manganese-doped ZrO₂ in the polar Pca2_1 phase, Mn on 9.38% of cation sites with compensating V_O on 4.69% of O sites, zero external stress, random alloy modelled by one Zr₂₉Mn₃O₆₁ SQS; r2SCAN+rVV10 (remark: a more distorted form of the stress-free polar phase is lower); effective coordination number of Mn 5.2; mean bond distance of Mn to its bonded neighbours 2.137 Å; effective coordination number of Zr 6.5; mean bond distance of Zr to its bonded neighbours 2.137 Å; effective coordination number of O 3.4; mean bond distance of O to its bonded neighbours 2.138 Å